Calculations on Al(CH3CH(CH2)CH3)2(a) + ZrCl4(a) → Al(CH3CH(CH2)CH3)2Cl(a) + ZrCl3(a) on Al-terminated D023-ZrAl3 (110) with r2SCAN+rVV10//rev-vdW-DF2 (remark: the same calculation in rev-vdW-DF2 missed its lab check; further bonds break past the saddle) yield an energy barrier measured from the isolated adsorbed reactants of 1.12 eV.
Calculations on *HfI4 + *H → *HfI3 + *HI over Si-terminated HfSi(210) (cell axes b < c < a) with rev-vdW-DF2 (remark: this method missed its lab check) yield an energy barrier measured from the isolated adsorbed reactants of 1.98 eV.